When Al-substituting Si at the [001] symmetric tilt Σ5 (310) grain boundary in CsCl-type RhAl (most stable solute configuration, Γ = 1/0.84 atoms/nm²) is calculated with r2SCAN, the shortest Si-Rh distance from the solute is 2.42 Å, the shortest Si-Al distance from the solute is 2.59 Å and the Voronoi volume of the Si solute is 13.5 Å³. We ran r2SCAN on Rh (fcc) sigma-3 (112)[11̄0] symmetric tilt grain boundary containing Si (most stable solute configuration, Γ = 1/0.71 atoms/nm²) and found that its shortest Si-Rh distance from the solute is 2.52 Å, its Bader charge of the Si solute is 0.73 e and its Voronoi volume of the Si solute is 13.0 Å³.